Computed values

Task: estimate the r2SCAN on r2SCAN+rVV10 geometries result for a freestanding (101)-oriented tetragonal ZrO₂ (P42/nmc) thin film with a thickness of 5 cation layers (indexed on a 3.6 × 3.6 × 5.2 Å cell, with 4 × (O added as a peroxide) on each face per 45 Å² cell) (remark: not checked against measurements; it may have no barrier to the lower form; only metastable).
Answer: surface energy (mean of both faces, relative to the crystal and free O2 at 0 K) 2.02 J/m2, energy measured from the monoclinic (P21/c) bulk and a reservoir of free O₂ at 0 K 653.5 meV per cation, energy to add oxygen from O₂ to the adsorbate-free film as peroxide, per added atom (negative if downhill) 0.555 eV and magnitude of the vacuum-level offset between the two faces 0.15 eV

Task: estimate the r2SCAN with HSE06 band edges result for a substitutional Be impurity at the Al site in ordered In₀.₅Al₀.₅P (space group P4̄m2) (remark: may be too deep; only probably shallow; this method missed its lab check).
Answer: acceptor level (0/1−) above Ev 0.10 eV and acceptor level (0/1−) below Ec 2.17 eV

Task: estimate the r2SCAN+rVV10 result for the band of the rock of CH3 bonded to C (mixed with the twist of CH2 bonded to C and Ir; the lower in wavenumber of 2 such; 2 modes per cell) at the reacting site before the step Et* + H* → C2H6 (earlier: C2H6 dissociates at a bond to H) on Ir(111) (clean) (1.0 nm² cell) (remark: such values missed their lab check in r2SCAN+rVV10).
Answer: intensity-weighted mean harmonic frequency 944 1/cm and harmonic frequency with H replaced by D 702 1/cm

Task: estimate the optB88-vdW on rev-vdW-DF2 geometries result for an ordered monolayer of the carboxylic acid C13H23F3O2 (R-COOH → RCOO* + ½ H2, R = 12,12,12-trifluorododecyl) on bare Ni(111) (3.21 molecules per nm², 1 per cell) (remark: not checked against measurements; uncertain by about 0.2 μB).
Answer: change in spin moment of the ferromagnetic slab upon adsorption 0.1 μB per molecule

Q: What does r2SCAN give for a Ga atom (neighbours O at 1.84, 1.89, 1.96 and 2.04 Å; H at 1.69 Å; nearest metal In at 3.15 Å; 1.69 Å from the defect) at interstitial H (charge -1; as H on metal; nearest metals Ga at 1.7 Å, In at 2.0 Å, Ga at 2.6 Å, In at 3.6 Å and Ga at 3.7 Å) in non-crystalline In-Ga oxide of metal composition In:Ga = 3:1 (remark: not checked against measurements; a learned potential made the glass; usually not the lowest form at this charge; without the cell's charged background, about 0.2 eV higher per unit of positive charge; with the core hole its sign may differ)?
A: The initial-state Ga 1s core-level binding energy shift relative to the Ga average in the defect-free film is -0.18 eV and the initial-state contribution to the Ga 1s binding energy shift, referenced to the same atom with no defect present is -0.14 eV.

Q: What does r2SCAN+rVV10 give for one adsorbed Zn atom on an Ta(100) substrate?
A: The d(ad–Ta), shortest, most stable site is 2.75 Å, the vertical adatom height in the most favourable adsorption site, referenced to the clean surface's outermost atom is 1.44 Å, the q_Bader at the most stable adsorption site is -0.58 e and the abs(ms) of the adatom from Hirshfeld partitioning, lowest-energy adsorption site is 0.27 μB.

Task: estimate the harmonic transition-state theory on rev-vdW-DF2 result for dissociation of adsorbed Zr(C₂H₅)F₃ into adsorbed ZrF₃ and C₂H₅ on the Al-terminated (110) surface of D0₂₃ ZrAl₃ (remark: this method missed its lab check on barriers).
Answer: log10 of the forward rate constant in s⁻¹ at 200 °C 4.3, log10 of the forward rate constant in s⁻¹ at 300 °C 6.0, log10 of the forward rate constant in s⁻¹ at 400 °C 7.2 and base-10 logarithm of the per-site reverse rate constant in s⁻¹ at 300 °C and unit coverages 9.5

Task: estimate the DD-r2SCAN result for a substitutional Pd impurity at the Mg site in rocksalt MgO (net spin 0 μB at charge +2 and 1 μB at charge +1).
Answer: total mass-weighted distortion ΔQ (+2/+1) 1.50 amu^½ Å and largest atomic displacement between the +2 and +1 charge states 0.21 Å

Task: estimate the r2SCAN with half a core hole result for an O atom (neighbours Ga at 1.84 Å (which has 4 O), Ga at 1.95 Å (5 O), Ga at 2.06 Å (5 O); 3.13 Å from the defect) at an O vacancy (charge 0; the missing O was bonded to 1 In, 1 Ga and 1 Zn; nearest metals Ga at 1.5 Å, In at 1.6 Å, Zn at 2.2 Å, Ga at 3.3 Å and Ga at 3.6 Å) in amorphous In-Ga-Zn oxide (In:Ga:Zn = 1:4:1) (1 eV broadening, energy scale calibrated to ZnO's measured peak) (remark: not checked against measurements; a learned potential made the glass).
Answer: cross section at the 1st of 3 maxima in the O K-edge NEXAFS spectrum 1.48 Mb, peak absorption cross section at the oxygen K edge (2nd peak out of 3) 0.78 Mb and peak absorption cross section σ_peak at the oxygen K edge (3rd peak out of 3) 0.91 Mb

Q: What does r2SCAN give for a Zn atom (bonded to 4 O; 2.40 Å from the defect) at interstitial H (charge -1; as a hydroxyl; nearest metals Zn at 2.4 Å, Zn at 2.4 Å, In at 2.6 Å, Zn at 2.7 Å and In at 2.9 Å) in non-crystalline In-Zn oxide of metal composition In:Zn = 1:5 (remark: such values missed their lab check; a learned potential made the glass; it may ionize in a larger cell; metals trap two of the electrons, and in HSE06 such forms are almost never as stable as charge +1; the sign means little, as η is near 1)?
A: The ⁶⁷Zn NQCC (C_Q) is -11.8 MHz and the ηQ is 0.95.

Task: estimate the RPBE-D3//r2SCAN+rVV10 result for SiF₄ on the bare GaAs(110) surface (coverage 0.74 per nm², intact) (remark: the same calculation in r2SCAN+rVV10 missed its lab check).
Answer: adsorbate binding energy Eb (more negative = stronger binding) -0.25 eV

Q: What does r2SCAN + transition-state theory with a kT/h prefactor give for a near-interface Si dangling bond backed by three Si, HfSiO₄ on Si(001) (0.6 Å into the Si from interface 1, the upper (001) face of Si against HfSiO4, total charge 0, reaction: Si-H → bare Si + H on a nearby anion) (remark: one path at one site in one model; the same calculation in HSE06 missed its lab check)?
A: The log10(kf/s⁻¹) with zero-point energy correction at 125 °C is -10.2 and the log10(kf/s⁻¹) with zero-point energy correction at 400 °C is -0.5.

Task: estimate the r2SCAN with semicore states result for an In atom (bonded to 5 O at 2.00 to 2.39 Å) in amorphous In-Ga oxide (In:Ga = 2:1) (defect-free, quenched sample 4) (remark: such values missed their lab check, which had only other elements; a learned potential made the glass).
Answer: ¹¹⁵In C_Q 338 MHz

Q: What does RPBE on r2SCAN+rVV10 geometries give for a short-circuited Ru(0001)/HfO₂(111)/Ru(0001) capacitor with a polar Pca2_1 film (6 cation planes thick, hcp Ru strained to fit the film, abrupt single-domain model, polarization counted from cubic fluorite, with 1 O removed for each outermost cation at its top interface, polarized away from the top interface) (remark: not checked against measurements)?
A: The out-of-plane electric field Ez inside the film (negative if antiparallel to P) is 2.7 MV/cm.

Q: What does PBE0-D3(BJ)/SMD//B3LYP-D4 give for the oxidation of the Si–Si bond in the silicon cluster model Si(SiH₃)F₂-SiH₃ by HO₂⁻ in aqueous solution (6 further explicit waters, etchant at 1 mol/L, multistep oxidation) (remark: this method missed its lab check; the change with temperature is unreliable; another of the molecules may react from a side branch more easily)?
A: The per-bond log10 TST rate (rate in s⁻¹) for 1 M etchant at T = 80 °C is 8.0.

Task: estimate the r2SCAN with a full core hole result for an O atom (neighbours Ga at 1.82 Å (which has 4 O), Ga at 1.87 Å (4 O), Zn at 2.01 Å (5 O)) in In-Ga-Zn oxide (amorphous, 2:1:2 metal atomic ratio) (defect-free, quenched sample 5, 1 eV broadening, energy scale calibrated to ZnO's measured peak) (remark: such values missed their lab check; a learned potential made the glass).
Answer: O K-edge absorption onset at a cross section of 0.25 Mb 532.65 eV, absorption-weighted mean photon energy ⟨E⟩ at the O K edge from 528 to 548 eV 538.69 eV, location of the 1st of 3 maxima in the O K-edge absorption cross-section 535.2 eV, absorption peak position E_peak at the O K edge (peak 2 of 3) 542.9 eV and O K-edge XAS peak energy E_peak (3rd of 3) 544.7 eV